First-principles data

At the r²SCAN+rVV10 level, Pd3RhTe8 (C2/m) shows a formation energy of -0.38 eV/atom.